Computed values

At the DD-PBE0 on HSE06 geometries level, the Si–O complex (Si_In–O_i) in cubic indium oxide (defect charge 0, S = 1/2, In position (6 × O, d_avg = 2.19 Å), ~C1 point symmetry) (remark: this charge is never the stable one) shows a total net spin on indium atoms of -0.02 electrons, a total net spin on oxygen atoms of 1.01 electrons and a total net spin on silicon atoms of 0.01 electrons.
According to DD-PBE0 on HSE06 geometries, In on Si's site next to interstitial O in diamond cubic Si in Fd-3m (charge 0, spin 1/2, about Cs symmetry) has a total net spin on indium atoms of 0.13 electrons, a total net spin on oxygen atoms of 0.05 electrons and a total net spin on silicon atoms of 0.82 electrons.
At the PBEsol on HSE06 geometries level, the In–vacancy complex (In_Zn–V_Zn) in zinc oxide (ZnO) (net charge +1, S = 1 spin state, roughly Cs-symmetric) shows a total net spin on indium atoms of 0.00 electrons, a total net spin on oxygen atoms of 1.72 electrons and a total net spin on zinc atoms of 0.28 electrons.
According to r²SCAN on HSE06 geometries, interstitial P in zinc-blende InP in F-43m (charge +2, spin 1/2, about C3v symmetry) (remark: this charge is never the stable one) has a total net spin on indium atoms of 0.13 electrons and a total net spin on phosphorus atoms of 0.87 electrons.